| formula | space group | case | method | remark | conduction-band effective mass [m_e] |
|---|---|---|---|---|---|
| BSe | R-3m | - | HSE03 | - | 0.34 |
| ZnTiF6 | Fm-3m | - | DFT (PBEsol) | doubtful | 6.58 |
| oxammite (C2H10N2O5) | - | +2.4% biaxial strain in the (100) plane | r2SCAN+D3(BJ) | - | 1.80 |
| AuCl3 | P21/c | at 4 GPa | rev-vdW-DF2 | doubtful | 2.02 |
| Al2PoTe2 | Imm2 | - | HSEsol | - | 0.15 |
| LiAlC4N4 | P-43m | - | DFT (PBEsol) | - | 2.15 |
| YGaCl6 | R-3 | on the lattice of BiGaCl6 | DFT (r2SCAN) | - | 0.91 |
| SiF4 | C2/c | on the lattice of GeF4 | DFT (LDA) | - | 1.44 |
| Al7As5Sb2 | R3m | - | DFT (PBEsol) | - | 0.33 |
| Mg3Zn3S2Se4 | P3m1 | at 2 GPa | DFT (PBEsol) | - | 0.16 |
| C10H10F4N2Zn | P21/c | - | HSE06+D3(BJ) | - | 2.60 |
| C2Br3N | P21/c | at 1.5 GPa | HSE06+D3(BJ) | - | 2.05 |
| InSc2Al4N7 | R3m | +1% biaxial strain in the (0001) plane | DFT (PBEsol) | - | 0.35 |
| rhombohedral KNbO3 | R3m | +0.75% shear strain between [11-20] and [1-100] | DFT (LDA) | - | 0.43 |
| BiGa2FeO6 | R3 | - | DFT (PBEsol) | not the ground state; doubtful | 3.02 |
| C3H9ClSi | P21/m | +2% biaxial strain in the (100) plane | rVV10 | - | 0.53 |
| In2Al5P3As4 | R3m | at 2 GPa | EV93 | - | 0.38 |
| KCdGeO3F | P-6m2 | on the lattice of KSrGeO3F | DFT (r2SCAN) | - | 0.32 |
| Li2NbVSe4 | P-6m2 | - | DFT (LDA) | - | 1.04 |
| K2NaGeOF5 | I4mm | - | hybrid DFT (HSE06) | - | 0.54 |
| ordered Al0.8Ga0.2P | I-4 | - | mBJ | doubtful | 0.37 |
| C2H8FN4O4P | Cc | -2.4% uniaxial strain along [001], other dimensions held | HSE06+D3 | - | 3.14 |
| KMn2Cl7 | Cmmm | - | DFT (r2SCAN) | not the ground state | 0.57 |
| ScZn3AlO6 | R3m | - | AM05 | - | 0.33 |